{"formula": "dimolybdenum carbide", "sg": "Pbcn", "case": "diffusion of interstitial Ga, axes a < c < b", "xc": "optB86b-vdW on r2SCAN geometries", "remark": "not checked against measurements", "diffusion barrier along [001] [eV]": 1.31, "migration barrier in all three dimensions [eV]": 2.17, "formation energy of the highest transition state for Ga migration, referenced to bulk Ga [eV]": 5.75}
{"formula": "ferroelectric orthorhombic (Pca2_1) Hf₀.₅Zr₀.₅O₂(111) sandwiched between short-circuited Ir(111) electrodes", "case": "6 cation planes thick, ordered alloy, fcc Ir strained to fit the film, abrupt single-domain model, polarization counted from cubic fluorite, with 1/2 F added for each outermost cation at its top interface, at the bottom electrode", "xc": "r2SCAN+rVV10", "remark": "this method missed its lab check; includes any change in the interface's bonding", "change in electron Schottky barrier height on polarization reversal (P away from minus toward the electrode) [eV]": -0.12, "effective screening length of the electrodes [Å]": -0.015}
{"formula": "bare Cu(111)", "case": "O atom (in C4CoO4; bonded to C; O-C 1.16 Å; one of 6 alike) of reacted Co2(CO)8 (split into 2 × C4CoO4 (on Cu)), coverage 1.14 per nm²", "xc": "PBEsol ΔSCF on r2SCAN+rVV10 geometries", "remark": "its lab check passed, but had no case like this; other products may be lower", "O 1s core-level binding energy (CLBE, Fermi-level reference, aligned to one measured peak) [eV]": 531.90}
{"formula": "clean AlSb(110)", "case": "reaction H2O(g) → OH* + H* (dissociative adsorption; OH goes to the Al atom and H to the Sb atom) at two bonded surface atoms (bare Al and bare Sb), 1.61 nm² cell", "xc": "r2SCAN+rVV10", "transition-state interatomic distance of the O–Al bond made in the reaction [Å]": 1.79, "transition-state interatomic distance of the H–Sb bond made in the reaction [Å]": 1.93, "d(O–H) at the TS (bond cleaved) [Å]": 1.43, "lower bound on the TS imaginary frequency [1/cm]": 887}
{"formula": "gaseous Pt(CO)3(NMe3)", "case": "name: tricarbonyl(trimethylamine)platinum", "xc": "G0W0@ωB97X-D3(BJ)//ωB97X-D3(BJ)", "remark": "not checked against measurements", "BE of occupied level 7 (levels counted from the highest, degeneracies grouped) [eV]": 14.6, "BE of occupied level 8 (levels counted from the highest, degeneracies grouped) [eV]": 15.5, "BE of occupied level 9 (levels counted from the highest, degeneracies grouped) [eV]": 15.8, "BE of occupied level 10 (levels counted from the highest, degeneracies grouped) [eV]": 16.3, "BE of occupied level 11 (levels counted from the highest, degeneracies grouped) [eV]": 16.6, "BE of occupied level 12 (levels counted from the highest, degeneracies grouped) [eV]": 16.9}
{"formula": "N₂H₄ on CH₂CHCH₂-precovered Ru(0001) (2.9 CH₂CHCH₂/nm²)", "case": "1.02 nm² cell", "xc": "r2SCAN+rVV10//rev-vdW-DF2", "remark": "the same calculation in rev-vdW-DF2 missed its lab check on clean surfaces", "adsorption energy E_ads (negative = bound) [eV]": -1.29, "change in adsorption energy relative to the clean surface (positive = weaker binding) [eV]": 0.62}
{"formula": "HfO2", "sg": "Pca21", "case": "Al on Hf's site next to Ti on Hf's site, in its lowest form at each charge", "xc": "hybrid DFT (HSE06)", "remark": "not checked against measurements", "relaxation volume for q = -1, EF at the VBM [Å³]": -4.2, "relaxation volume in charge state -1 with the Fermi level at the conduction band minimum [Å³]": -5.7, "rate of change of the formation energy with equibiaxial tensile strain in (001), charge -1, Fermi level at the top of the valence band [meV/%]": 84, "formation energy strain slope, uniaxial tension ∥ [100], q = -1, EF − E_VBM = 0 [meV/%]": -37}
{"formula": "MgZn3Se4", "sg": "P-43m", "case": "K on Mg's site, an ordered alloy, with the pure elements as reservoirs", "xc": "hybrid DFT (HSE06)", "remark": "not checked against measurements", "E_form (EF at midgap) [eV]": 2.64, "equilibrium charge state for a mid-gap Fermi level [e]": -1, "formation energy at the VBM for charge state +1 [eV]": 2.67, "formation energy at the VBM for charge state -1 [eV]": 3.96}
{"formula": "W_6/SiO₂(101) (α-cristobalite, 4.9 Si-H nm⁻²)", "case": "lowest heaped or upright form", "xc": "r2SCAN+rVV10", "remark": "the heaped form may be barely stable, or a saddle", "r_min(W-W) within the cluster [Å]": 2.33, "d_min to surface O [Å]": 2.27, "cluster net charge from Bader analysis [e]": 0.17, "net spin magnetisation of the cluster by Hirshfeld partitioning [Bohr magnetons]": 0.1, "cluster/support interaction energy with the isolated cluster kept at its adsorbed geometry (positive for attraction) [eV]": 1.61}
{"formula": "(2×1)-reconstructed Si(100) surface with one Si–NH₂ and one Si–H per dimer, all Si–NH₂ on the same side of the row", "case": "Si atom (bonded to 4 Cl, and to N of the surface) of intact adsorbed SiCl4, coverage 0.85 per nm²", "xc": "r2SCAN ΔSCF on r2SCAN+rVV10 geometries", "remark": "not checked against measurements", "initial-state Si 2p3/2 chemical shift referenced to Si bonded to 4 Cl atoms in the free SiCl₄ molecule [eV]": -0.92}
{"formula": "the reaction SiH2Cl2* → SiH2Cl* + Cl* on Ni/Si-terminated NiSi(111) precovered with 2.6 PF3 per nm²", "case": "1.16 nm² cell", "xc": "r2SCAN+rVV10//rev-vdW-DF2", "remark": "the same calculation in rev-vdW-DF2 missed its lab check on clean surfaces' barriers; the saddle is mainly another motion than the bond's breaking; the clean surface's value is doubtful", "transition-state energy relative to that on the clean surface, both referenced to the gas phase [eV]": 0.29}
{"formula": "fluorinated monoclinic ZrO₂(1̄11) surface at a F coverage of 18.0 nm⁻²", "case": "reaction Zr* + 4 F* + SiH4(g) → Zr vacancy + ZrHF3(g) + SiH3F(g) at a top Zr atom (originally bonded to 6 F; already out on the surface, 6.4 Å from its lattice site), in a rebuilt form of the surface, 1.33 nm² cell", "xc": "RPBE//r2SCAN+rVV10", "remark": "r2SCAN+rVV10 missed its lab check on which materials etch; the surface has many rebuilt forms, and lower ones may exist; the surface is metastable, as it has a lower form", "overall reaction energy, normalised to the number of atoms removed [eV]": 2.03}
{"formula": "amorphous indium gallium zinc oxide with an atomic ratio of In:Ga:Zn = 1:4:1", "case": "Ga atom (bonded to 4 O; 3.57 Å from the defect) at interstitial H (charge +1; as a hydroxyl; nearest metals Ga at 2.3 Å, In at 2.8 Å, Ga at 3.0 Å, Zn at 3.1 Å and Ga at 3.2 Å)", "xc": "DFT (r2SCAN)", "remark": "such values missed their lab check; a learned potential made the glass; includes a lasting rearrangement of the glass", "⁷¹Ga quadrupole coupling constant (C_Q) [MHz]": 16.8, "electric-field-gradient (EFG) asymmetry η": 0.65}
{"formula": "unsupported (100) nanosheet comprising 6 cationic layers of orthorhombic Pca21-ZrO₂", "case": "polar axis c, 1×2 cell, bare, doped with 1 La for Zr and 1 F for O per 51 Å² cell, dopants in the outermost cation layer", "xc": "r2SCAN+rVV10", "remark": "not checked against measurements; the doped film is only metastable", "shortest lanthanum–fluorine distance [Å]": 2.51, "mean Δ(bond vector) far from dopants [Å]": 0.01}
{"formula": "H-decorated V_O near the interface between the (100) face of orthorhombic Hf₀.₅Zr₀.₅O₂ and amorphous SiO₂", "case": "0.7 Å into the orthorhombic Hf0.5Zr0.5O2 from interface 1", "xc": "hybrid DFT (HSE06)", "remark": "one site in one model; the defect moves or rebonds away from this site; the passivant doesn't stay bonded at the defect; includes a wider rearrangement of the stack; its depth differs with its charge; not checked against measurements", "reaction energy for defect passivation by H₂ molecules (negative for exothermic), Fermi level at gap centre of orthorhombic-phase Hf₀.₅Zr₀.₅O₂ [eV]": -0.61}
{"formula": "niobium diffusion in bulk face-centered cubic rhodium", "xc": "DFT (r2SCAN)", "remark": "this method missed its lab check", "sum of migration energy and any defect formation energy [eV]": 3.68}
{"formula": "hexagonal wurtzite Al₀.₈₆Sc₀.₁₄N(0001) slab between the Ta-terminated (111) surfaces of two TaN electrodes shorted together", "case": "8 cation planes thick, ordered alloy with zigzag chains of the rarer cation, rock-salt TaN strained to fit the film, abrupt single-domain model", "xc": "r2SCAN+rVV10", "remark": "this method missed its lab check; an electrode reconstructed; includes any change in the interface's bonding", "change in electron Schottky barrier height on polarization reversal (P away from minus toward the electrode) [eV]": -0.18, "effective screening length of the electrodes [Å]": -0.006}
{"formula": "amorphous InGaZnO4 of low density (4.75 g/cm³)", "case": "O atom (bonded to 1 In, 1 Ga and 1 Zn; 3.79 Å from the defect) at an O vacancy with one H 4.1 Å away (charge +1; as H on metal; the missing O was bonded to 2 Ga and 1 Zn; the metals nearest to the vacant site are Zn at 2.0 Å, Ga at 2.5 Å, Ga at 3.3 Å, In at 3.6 Å and In at 3.7 Å)", "xc": "HSE06 on r2SCAN geometries", "remark": "such values missed their lab check; a learned potential made the glass; includes a lasting rearrangement of the glass", "¹⁷O quadrupole coupling constant (C_Q) [MHz]": 3.79}
{"formula": "the gas-phase addition MoO2Br2 + SiH3N(CH3)2 → MoO(N(CH3)2)(SiH3O)Br2", "xc": "PW6B95-D3(BJ)//ωB97X-D3(BJ)", "remark": "not checked against measurements", "enthalpy barrier at 298 K with respect to the free reactants on the singlet potential energy surface [kJ/mol]": 8.4}
{"formula": "a-InGaO (In:Ga = 1:5)", "case": "O atom (bonded to 4 Ga; 3.62 Å from the defect) at interstitial H (charge +1; as a hydroxyl; nearest metals Ga at 2.3 Å, Ga at 2.5 Å, Ga at 2.6 Å, Ga at 2.7 Å and Ga at 2.9 Å)", "xc": "DFT (r2SCAN)", "remark": "not checked against measurements; a learned potential made the glass; without the cell's charged background, about 0.2 eV higher per unit of positive charge; with the core hole its sign may differ", "initial-state O 1s core-level shift (CLS) from the mean O binding energy in the defect-free film [eV]": 0.47, "initial-state O 1s core-level shift (CLS) from the same atom's binding energy in the pristine structure [eV]": 0.12}
{"formula": "bare RuAl(110)", "case": "C atom (bonded to H and 2 C, and to Al and Ru of the surface; one of 2 alike) of intact adsorbed RuCp2, coverage 1.00 per nm²", "xc": "PBEsol ΔSCF on r2SCAN+rVV10 geometries", "remark": "its lab check passed, but had no case like this; partly dissociated, with a bond stretched by over 18%; at best metastable, as a reacted form is lower", "C 1s core-level binding energy (CLBE, Fermi-level reference, aligned to one measured peak) [eV]": 284.55}
{"formula": "breaking of the Ti-O bond by HCl(aq) in titanium silicate modeled as the cluster Ti(OH)₃-OSi(OH)₃", "case": "3 further explicit waters, etchant at 1 mol/L, its parts already together, a path on which the metal first binds the new group", "xc": "ωB97M-V/C-PCM//B3LYP-D4", "remark": "this method missed its lab check; the metal has fewer neighbors than in many solids, so may react far more easily than its film; the metal may hold too few waters; ωB97M-V's barriers on metals are below measured ones; forms with a further bridge, which can be much lower, were left out", "ΔG‡ at 25 °C (maximum rise in G from the reactants or any prior minimum) [kJ/mol]": 50.5, "log10(k_Eyring/s⁻¹) per bond at 25 °C with 1 mol/L pre-associated etchant": 3.9}
{"formula": "H loss from SiH₃Cl* to give SiH₂Cl* and H* on the Si-terminated (112) facet of tetragonal-phase WSi₂ already carrying 16.9 F adatoms per nm²", "case": "1.24 nm² cell", "xc": "harmonic transition-state theory on rev-vdW-DF2", "remark": "this method missed its lab check on clean surfaces' barriers; the surface itself rearranges; the layer has a lower arrangement that the search missed; the barrier may be too high, as the path starts above the reactants' lowest state; the layer rearranges into a higher form than its reference, and a lower one may exist; may include a further rebuilding of the surface", "log₁₀ of the forward rate constant kf (s⁻¹) at 200 °C": -14.6, "log₁₀ of the forward rate constant kf (s⁻¹) at 300 °C": -10.1, "log₁₀ of the forward rate constant kf (s⁻¹) at 400 °C": -7.0}
{"formula": "hydroxylated monoclinic ZrO2(001), with 7.5 bridging OH per nm², after adsorbing 5.6 HCl per nm²", "case": "reaction HCl(g) → HCl(surface, split or whole), 1.07 nm² cell", "xc": "HSE06//r2SCAN+rVV10", "remark": "not checked against measurements; a rebuilt layer, which a real surface needn't reach", "average reaction energy from zero to this coverage [eV]": -0.90, "coverage-averaged reaction energy, 3.7 nm⁻² → this coverage [eV]": -0.35}